DFT results

Calculations on the (0001) surface plane of Ag8Cu (#148) (thickness t = 13.8 Å) with r2SCAN meta-GGA yield a vacuum work function of 4.36 eV. With DFT (PBEsol), we obtain for the (110) surface plane of PdAuSn (#107) (thickness t = 12.5 Å) a vacuum work function of 4.69 eV. With DFT (PBEsol), we obtain for the (001) surface plane of Y2CoAl4Ge2 (#139) (thickness t = 9.7 Å) a vacuum work function of 2.84 eV. With r²SCAN+rVV10, we obtain for the (110) surface of Co3Pt2Al (P4/mmm) (7.6 Å film) a vacuum work function of 4.83 eV.